## Ti4LiCu (space group Cmmm)
GGA-PBEsol results
remark: without LO-TO splitting
top zone-centre optical mode: 468 cm⁻¹

## Na2MgBrClI2 (space group Immm)
r²SCAN results
remark: without LO-TO splitting
top zone-centre optical mode: 347 cm⁻¹

## NiAs-type scandium monotelluride, +1.5% [11-20] uniaxial strain
r²SCAN results
remark: without LO-TO splitting
top zone-centre optical mode: 210 cm⁻¹

## LaAg2InO4 (space group P-3m1, No. 164)
r²SCAN results
remark: without LO-TO splitting
top zone-centre optical mode: 629 cm⁻¹

## LaCuS2 (space group P3m1), at 2 GPa
r²SCAN+D3(BJ) results
remark: without LO-TO splitting
top zone-centre optical mode: 343 cm⁻¹

## Sc2In2S (space group R-3m), -0.5% uniaxial strain along [11-20]
PET-MAD-S 1.6 (machine-learned potential) results
remark: without LO-TO splitting
top zone-centre optical mode: 353 cm⁻¹

## ordered PbGe0.25Sn0.75 (space group P-43m, No. 215)
GGA-PBEsol results
remark: without LO-TO splitting
top zone-centre optical mode: 168 cm⁻¹

## WGe5C6 (space group C222, No. 21), at the lattice parameters of WSi5C6
r²SCAN results
remark: without LO-TO splitting
top zone-centre optical mode: 873 cm⁻¹

## La4CuIn3 (space group Pmm2, No. 25), +1% [010] uniaxial strain
r²SCAN results
remark: without LO-TO splitting
top zone-centre optical mode: 164 cm⁻¹

## NaCaLuH6 (space group P-6), -1.5% biaxial strain in the (0001) plane, other dimensions held
GGA-PBEsol results
remark: without LO-TO splitting
top zone-centre optical mode: 1245 cm⁻¹

## ordered CdS0.2Te0.8 (space group I-4m2, No. 119)
r²SCAN results
remark: without LO-TO splitting
top zone-centre optical mode: 232 cm⁻¹

## Ga3Al3TeSe2S3 (space group P31m, No. 157)
HSE06+D3(BJ) results
remark: without LO-TO splitting
top zone-centre optical mode: 438 cm⁻¹

## HfZr3Se6Te2 (space group P3m1, No. 156)
rVV10 results
remark: without LO-TO splitting
top zone-centre optical mode: 241 cm⁻¹

## LuGeTe3 (space group P-31m, No. 162)
r²SCAN+D3(BJ) results
remark: without LO-TO splitting
top zone-centre optical mode: 296 cm⁻¹

## WNi (space group P4/mmm, No. 123)
DFT-LDA results
remark: without LO-TO splitting
top zone-centre optical mode: 233 cm⁻¹

## Mg4NbBiN6 (space group Cm, No. 8)
r²SCAN results
remark: without LO-TO splitting
top zone-centre optical mode: 813 cm⁻¹

## SrCaHf2N4 (space group P4mm), -0.8% biaxial strain in the (001) plane
r²SCAN results
remark: without LO-TO splitting
top zone-centre optical mode: 749 cm⁻¹

## IrPtSn4 (space group P4/mmm, No. 123), under biaxial strain of +1.6% in the (001) plane
SG4 results
remark: without LO-TO splitting
top zone-centre optical mode: 194 cm⁻¹

## Rb2CdF2Br2 (space group I4/mmm)
SevenNet-0 (machine-learned potential) results
remark: without LO-TO splitting
top zone-centre optical mode: 252 cm⁻¹

## GeSi6C (space group P3m1, No. 156), under biaxial strain of +1.5% in the (0001) plane
DFT-LDA results
remark: without LO-TO splitting
top zone-centre optical mode: 642 cm⁻¹

## LaCu2Ge2 (space group I4/mmm, No. 139)
r²SCAN results
remark: without LO-TO splitting
top zone-centre optical mode: 221 cm⁻¹

## HfAuZn (space group P-6m2, No. 187)
PET-OMat-S (machine-learned potential) results
remark: without LO-TO splitting
top zone-centre optical mode: 206 cm⁻¹

## FeNi2Te4 (space group C2/m, No. 12), pressurized to 2.5 GPa
GGA-PBEsol results
remark: without LO-TO splitting
top zone-centre optical mode: 225 cm⁻¹

## V2Pd2C (space group R-3m, No. 166)
GGA-PBEsol results
remark: without LO-TO splitting
top zone-centre optical mode: 751 cm⁻¹